Computed values

Task: estimate the PBEsol result for GeSi7 (Pm).
Answer: bulk elastic modulus 91 GPa

Q: What does PBEsol give for Co3NiSi8 (Pm-3m)?
A: The bulk elastic modulus is 190 GPa.

Task: estimate the MACE-MPA-0 (machine-learned potential) result for Ru5Ga3 (Cmmm).
Answer: bulk elastic modulus 241 GPa

Task: estimate the MACE-MPA-0 (machine-learned potential) result for CrVP2 (Imm2).
Answer: bulk elastic modulus 164 GPa